We ran DFT (r2SCAN) on Br on the Te site (site 1 of 4) in Cd₇Se₃Te₄ (R3m, no. 160) (substitution level 1/12) and found that its energy of substitution is 0.30 eV.
When Sb substituting for Sn (site 2 of 2) in NbMoSn2S8 (Pmm2) (1 in 4) is calculated with BEEF-vdW, the energy of substitution is 0.24 eV.
When Au substituting for Zn (next to 9 Ni and 3 Zn) in Ni3Zn4 (P63/m) (1 in 16) is calculated with SG4, the energy of substitution is 0.49 eV.
We ran mBEEF on Sn substituting for Cu in CuC2N3 (Cmcm) (1 in 6) (remark: doubtful: it includes the strain energy of another functional's geometry) and found that its energy of substitution is 1.80 eV.
When Al on the Ga site in Pt-Ag-Ga compound Pt₂AgGa (P4/mmm, no. 123) (substitution level 1/8) is calculated with DFT (r2SCAN), the energy of substitution is -1.08 eV.
We ran DFT (PBEsol) on F substituting for O (next to 1 Ti and 2 V) in TiVO4 (I41md) (1 in 24) and found that its energy of substitution is -0.76 eV.
When Li substituting for B (5-fold site) in MgB4 (Pnma) (1 in 32) is calculated with DFT (PBEsol), the energy of substitution is 3.64 eV.
We ran SevenNet-0+D3(BJ) (machine-learned potential) on Mg on the Ag site (4-fold site) in Ag₆GeSO₈ (I4₁/amd, no. 141) (substitution level 1/12) and found that its energy of substitution is -4.10 eV.
We ran MACE-MPA-0 (machine-learned potential) on Cu on the Zn site (site 2 of 2) in beryllium zinc sulfide (BeZn₄S₅) (I4̄m2, no. 119) (substitution level 1/20) and found that its energy of substitution is 1.28 eV.
We ran DFT (PBEsol) on Na substituting for K in CsKZnSn (Amm2) (1 in 8) and found that its energy of substitution is 0.25 eV.
When Ge on the As site (site 2 of 5) in Ga₂Al₄As₅Sb (Cm, no. 8) (substitution level 1/15) is calculated with PET-MAD-S 1.6 (machine-learned potential), the energy of substitution is 1.63 eV.
When P on the C site in Nb₄C₂SiGe (P6̄m2, no. 187) (substitution level 1/8) is calculated with hybrid DFT (HSE06), the energy of substitution is 0.81 eV.
When Zn on the Pt site in Mg-Y-Pt compound Mg₅YPt (Cmcm, no. 63) (substitution level 1/6) is calculated with DFT (PBEsol), the energy of substitution is 1.99 eV.
We ran BLYP on La on the Zr site in reidite (ZrSiO₄) (substitution level 1/4) (remark: doubtful: it includes the strain energy of another functional's geometry) and found that its energy of substitution is 2.49 eV.
When Sn substituting for Ti (site 1 of 2) in Ti3C2O (C2/m) (1 in 18) is calculated with r2SCAN+SOC (remark: doubtful: it includes the strain energy of another functional's geometry), the energy of substitution is 6.23 eV.
We ran DFT (r2SCAN) on Zn substituting for Ga in Ga2Se5 (I4/m) (1 in 8) and found that its energy of substitution is 1.10 eV.